DFT results

pristine Mo(110), surface Mo atom (bonded to H and 10 Mo, and to Si of the adsorbate; level with the adsorbate-free surface's top heavy atom; one of 2 alike) beside reacted SiH2(NHtBu)2 (split into C8H21N2Si (on Mo) and H (on Mo)), at a coverage of 0.65/nm² by RPBE ΔSCF on r²SCAN+rVV10 geometries (remark: its lab check passed, but had no case like this; other products may be lower) => core-level Mo 3d5/2 binding energy (from the Fermi level, calibrated to one measured line) 227.53 eV, core-level Mo 3d5/2 binding-energy shift (relative to the substrate's own line) -0.37 eV